First-principles data

Si vacancy (V_Si) near the SiO$_2$/4H-SiC(11$\bar{2}$0) interface, interface 2, site 0.7 Å inside 4H-SiC, with 3 C and 1 O nearest neighbours bonded
functional: HSE06
remark: one site in one model; a metastable level; the defect moves or rebonds away from this site; includes a wider rearrangement of the stack; its rebonding leaves an atom further out short of a bond; a broken-symmetry spin state; this method missed its lab check; includes rebonding
vertical level above valence band of 4H-SiC (charge +1 to 0): 3.50 eV
relaxation energy after the vertical transition (charge +1 to 0): 0.57 eV
mass-weighted displacement ΔQ between the charge states (+1/0): 21.6 amu^½ Å